wurtzite GaN alloyed with B at 16.7% of the cation sites, no applied stress, one SQS realization with cell contents Ga40B8N48 by r2SCAN+rVV10 => mean Z*⊥(Ga), perpendicular to c 2.61 e, average cc component of the Born effective charge tensor of Ga 2.77 e, mean Z*⊥(B), perpendicular to c 2.40 e, average cc component of the Born effective charge tensor of B 2.42 e, mean Z*⊥(N), perpendicular to c -2.58 e, average cc component of the Born effective charge tensor of N -2.71 e
complex of WHF5 with BH2F formed when WF6 and BH3 exchange ligands in the gas phase, singlet state by ωB97X-D3(BJ) => distance between the B and F atoms that become bonded in the reaction 1.34 Å, MBO(B–F) for the bond formed during the reaction 1.16